Calculated properties

| compound | system | method | remark | result |
|---|---|---|---|---|
| amorphous InGaZnO4 of low density (4.75 g/cm³) | Ga atom (bonded to 4 O; 3.03 Å from the defect) at an O vacancy (charge 0; the missing O was bonded to 1 In, 1 Ga and 1 Zn; nearest metals In at 1.7 Å, Ga at 1.7 Å, Zn at 2.4 Å, Ga at 3.0 Å and Zn at 3.7 Å) | DFT (r2SCAN) | such values missed their lab check; a learned potential made the glass | ⁷¹Ga quadrupolar coupling constant C_Q 12.9 MHz; quadrupolar asymmetry parameter η_Q 0.73 |
| amorphous Ga2O3 | Ga atom (bonded to 4 O; 2.69 Å from the defect) at interstitial H (charge +1; as a hydroxyl; nearest metals Ga at 2.4 Å, Ga at 2.5 Å, Ga at 2.6 Å, Ga at 2.6 Å and Ga at 2.7 Å) | DFT (r2SCAN) | such values missed their lab check; a learned potential made the glass | ⁷¹Ga quadrupolar coupling constant C_Q 11.6 MHz; quadrupolar asymmetry parameter η_Q 0.70 |
| a-InGaZnO (In:Ga:Zn = 1:3:2) | Ga atom (bonded to 5 O; to 4 O without the defect; 3.90 Å from the defect) at an O vacancy holding one H (charge +1; as H on metal; the missing O was bonded to 3 Ga; nearest metals Ga at 1.7 Å, Ga at 2.0 Å, Ga at 2.2 Å, Ga at 3.5 Å and Ga at 3.5 Å) | HSE06 on r2SCAN geometries | such values missed their lab check; a learned potential made the glass; the sign means little, as η is near 1 | ⁷¹Ga quadrupolar coupling constant C_Q 25.7 MHz |
| a-Ga-Zn-O (cation ratio Ga:Zn = 2:1) | Ga atom (bonded to 4 O at 1.78 to 1.88 Å), non-defective cell, melt-quench realization 1 | r2SCAN with semicore states | such values missed their lab check; a learned potential made the glass | ⁷¹Ga quadrupolar coupling constant C_Q -19.8 MHz |
| a-In-Ga-O (cation ratio In:Ga = 1:2) | Ga atom (bonded to 4 O; to 5 O without the defect; 2.62 Å from the defect) at interstitial H (charge -1; as a hydroxyl; nearest metals Ga at 2.3 Å, Ga at 2.6 Å, Ga at 2.7 Å, In at 2.8 Å and Ga at 3.1 Å) | HSE06 on r2SCAN geometries | such values missed their lab check; a learned potential made the glass; metals trap two of the electrons, and in HSE06 such forms are almost never as stable as charge +1; includes a lasting rearrangement of the glass | ⁷¹Ga quadrupolar coupling constant C_Q 34.6 MHz |
| amorphous In-Ga-Zn oxide (In:Ga:Zn = 2:2:1) | Ga atom (bonded to 4 O; to 5 O without the defect; 3.77 Å from the defect) at interstitial H (charge +1; as a hydroxyl; nearest metals In at 2.4 Å, In at 2.6 Å, Ga at 2.7 Å, In at 3.1 Å and In at 3.3 Å) | DFT (r2SCAN) | such values missed their lab check; a learned potential made the glass; includes a lasting rearrangement of the glass | ⁷¹Ga quadrupolar coupling constant C_Q -17.5 MHz; quadrupolar asymmetry parameter η_Q 0.21 |
| a-In-Ga-O (cation ratio In:Ga = 1:1) | Ga atom (bonded to 4 O; to 5 O without the defect; 2.36 Å from the defect) at an O vacancy holding one H (charge +1; as H on metal; the missing O was bonded to 2 In and 2 Ga; nearest metals In at 2.2 Å, Ga at 2.4 Å, Ga at 2.4 Å, In at 2.8 Å and Ga at 3.4 Å) | LAK on r2SCAN geometries | such values missed their lab check; a learned potential made the glass | ⁷¹Ga quadrupolar coupling constant C_Q -17.7 MHz |
| a-In-Ga-O (cation ratio In:Ga = 1:5) | Ga atom (neighbours O at 1.95, 1.96, 1.98 and 1.99 Å; H at 1.72 Å; nearest metal Ga at 3.00 Å; 1.72 Å from the defect) at an O vacancy holding one H (charge +1; as H on metal; the missing O was bonded to 3 Ga; nearest metals Ga at 1.9 Å, Ga at 2.1 Å, Ga at 2.3 Å, In at 3.0 Å and Ga at 3.4 Å) | DFT (r2SCAN) | such values missed their lab check; a learned potential made the glass | ⁷¹Ga quadrupolar coupling constant C_Q 16.6 MHz; quadrupolar asymmetry parameter η_Q 0.70 |
| amorphous Ga-Zn oxide (Ga:Zn = 5:1) | Ga atom (bonded to 5 O at 1.88 to 2.01 Å) (the lower in coupling of 2 such), defect-free, quenched sample 1 | HSE06 on r2SCAN geometries | such values missed their lab check; a learned potential made the glass | ⁷¹Ga quadrupolar coupling constant C_Q -17.1 MHz |
| amorphous In-Ga oxide (In:Ga = 2:1) | Ga atom (bonded to 5 O at 1.86 to 2.27 Å), defect-free, quenched sample 2 | LAK on r2SCAN geometries | such values missed their lab check; a learned potential made the glass | ⁷¹Ga quadrupolar coupling constant C_Q -15.5 MHz |
| a-In-Ga-O (cation ratio In:Ga = 3:1) | Ga atom (bonded to 4 O; 2.93 Å from the defect) at interstitial H (charge +1; as a hydroxyl; nearest metals In at 2.5 Å, In at 2.7 Å, In at 2.7 Å, Ga at 2.8 Å and Ga at 2.9 Å) | HSE06 on r2SCAN geometries | such values missed their lab check; a learned potential made the glass; includes a lasting rearrangement of the glass | ⁷¹Ga quadrupolar coupling constant C_Q 11.0 MHz |
| a-InGaZnO (In:Ga:Zn = 10:1:1) | Ga atom (bonded to 4 O; 3.28 Å from the defect) at an O vacancy holding two H (charge +2; as one H on metal and a hydroxyl; the missing O was bonded to 3 In; nearest metals In at 1.8 Å, In at 2.3 Å, In at 2.3 Å, In at 3.2 Å and In at 3.6 Å) | LAK on r2SCAN geometries | such values missed their lab check; a learned potential made the glass | ⁷¹Ga quadrupolar coupling constant C_Q -9.4 MHz |
| a-InGaZnO (In:Ga:Zn = 2:1:1) | Ga atom (bonded to 5 O; to 4 O without the defect; 3.38 Å from the defect) at an O vacancy holding one H (charge -1; as H on metal; the missing O was bonded to 2 In and 2 Zn; nearest metals Zn at 1.5 Å, Zn at 2.1 Å, In at 2.5 Å, In at 2.5 Å and In at 2.9 Å) | HSE06 on r2SCAN geometries | such values missed their lab check; a learned potential made the glass; it may ionize in a larger cell; metals trap two of the electrons, and in HSE06 such forms are almost never as stable as charge +1; includes a lasting rearrangement of the glass; the sign means little, as η is near 1 | ⁷¹Ga quadrupolar coupling constant C_Q -16.9 MHz |
| a-InGaZnO (In:Ga:Zn = 1:2:1) | Ga atom (bonded to 5 O at 1.87 to 2.17 Å), non-defective cell, melt-quench realization 1 | r2SCAN with semicore states | such values missed their lab check; a learned potential made the glass | ⁷¹Ga quadrupolar coupling constant C_Q 6.9 MHz |
| a-InGaZnO (In:Ga:Zn = 1:4:1) | Ga atom (bonded to 4 O; to 5 O without the defect; 3.82 Å from the defect) at an O vacancy (charge +2; the missing O was bonded to 3 Ga; nearest metals Ga at 1.8 Å, Ga at 2.1 Å, Ga at 2.3 Å, In at 2.8 Å and Ga at 3.3 Å) | LAK on r2SCAN geometries | such values missed their lab check; a learned potential made the glass; includes a lasting rearrangement of the glass | ⁷¹Ga quadrupolar coupling constant C_Q -14.0 MHz |
| a-Ga-Zn-O (cation ratio Ga:Zn = 1:1) | Ga atom (bonded to 4 O; 3.00 Å from the defect) at interstitial H (charge -1; as H on metal; nearest metals Zn at 1.6 Å, Zn at 1.9 Å, Ga at 2.2 Å, Ga at 3.0 Å and Ga at 3.1 Å) | HSE06 on r2SCAN geometries | such values missed their lab check; a learned potential made the glass; usually not the lowest form at this charge; the sign means little, as η is near 1 | ⁷¹Ga quadrupolar coupling constant C_Q 13.7 MHz |
| amorphous In-Ga-Zn oxide (In:Ga:Zn = 3:1:2) | Ga atom (bonded to 4 O; 3.26 Å from the defect) at interstitial H (charge -1; as H on metal; nearest metals Zn at 1.8 Å, In at 1.9 Å, In at 2.8 Å, Zn at 3.1 Å and Ga at 3.3 Å) | LAK on r2SCAN geometries | such values missed their lab check; a learned potential made the glass; usually not the lowest form at this charge; the sign means little, as η is near 1 | ⁷¹Ga quadrupolar coupling constant C_Q 13.9 MHz |
| a-InGaZnO (In:Ga:Zn = 4:1:1) | Ga atom (bonded to 4 O; 2.60 Å from the defect) at an O vacancy (charge +2; the missing O was bonded to 3 In and 1 Ga; nearest metals In at 2.2 Å, In at 2.4 Å, Ga at 2.6 Å, In at 2.8 Å and In at 3.8 Å) | DFT (r2SCAN) | such values missed their lab check; a learned potential made the glass | ⁷¹Ga quadrupolar coupling constant C_Q 25.9 MHz; quadrupolar asymmetry parameter η_Q 0.46 |
| amorphous Ga-Zn oxide (Ga:Zn = 1:5) | Ga atom (bonded to 4 O at 1.83 to 1.89 Å) (the lower in coupling of 2 such), defect-free, quenched sample 2 | r2SCAN with semicore states | such values missed their lab check; a learned potential made the glass; the sign means little, as η is near 1 | ⁷¹Ga quadrupolar coupling constant C_Q -15.1 MHz |
| a-InGaZnO (In:Ga:Zn = 1:1:4) | Ga atom (bonded to 4 O; 3.47 Å from the defect) at an O vacancy (charge 0; the missing O was bonded to 2 Ga and 1 Zn; nearest metals Ga at 1.4 Å, Ga at 1.6 Å, Zn at 1.7 Å, Ga at 3.1 Å and Ga at 3.5 Å) | HSE06 on r2SCAN geometries | such values missed their lab check; a learned potential made the glass | ⁷¹Ga quadrupolar coupling constant C_Q 34.1 MHz |
| amorphous In-Ga-Zn oxide (In:Ga:Zn = 5:1:3) | Ga atom (bonded to 4 O; 3.48 Å from the defect) at an O vacancy holding one H (charge -1; as H on metal; the missing O was bonded to 1 Ga and 2 Zn; nearest metals Zn at 2.0 Å, Zn at 2.0 Å, Ga at 2.1 Å, In at 2.6 Å and Ga at 3.3 Å) | DFT (r2SCAN) | such values missed their lab check; a learned potential made the glass; metals trap two of the electrons, and in HSE06 such forms are almost never as stable as charge +1 | ⁷¹Ga quadrupolar coupling constant C_Q 17.2 MHz; quadrupolar asymmetry parameter η_Q 0.47 |
| a-Ga-Zn-O (cation ratio Ga:Zn = 1:2) | Ga atom (bonded to 4 O at 1.83 to 1.88 Å) (the highest in coupling of 3 such), non-defective cell, melt-quench realization 2 | r2SCAN with semicore states | such values missed their lab check; a learned potential made the glass | ⁷¹Ga quadrupolar coupling constant C_Q 22.0 MHz |
| amorphous In-Ga-Zn oxide (In:Ga:Zn = 1:3:6) | Ga atom (with a share of the trapped electrons; neighbours O at 1.86, 1.89 and 1.97 Å; nearest metal Ga at 2.58 Å; 1.31 Å from the defect) at an O vacancy (charge 0; the missing O was bonded to 2 Ga and 1 Zn; nearest metals Ga at 1.3 Å, Ga at 1.3 Å, Zn at 3.0 Å, Zn at 3.0 Å and Zn at 3.5 Å) | HSE06 on r2SCAN geometries | such values missed their lab check; a learned potential made the glass; includes a lasting rearrangement of the glass | ⁷¹Ga quadrupolar coupling constant C_Q 18.3 MHz; quadrupolar asymmetry parameter η_Q 0.50 |
| a-InGaZnO (In:Ga:Zn = 4:2:3) | Ga atom (bonded to 4 O; 3.96 Å from the defect) at interstitial H (charge -1; as H on metal; nearest metals In at 1.9 Å, In at 2.1 Å, In at 3.0 Å, Zn at 3.3 Å and Ga at 3.6 Å) | DFT (r2SCAN) | such values missed their lab check; a learned potential made the glass; usually not the lowest form at this charge | ⁷¹Ga quadrupolar coupling constant C_Q -14.9 MHz; quadrupolar asymmetry parameter η_Q 0.69 |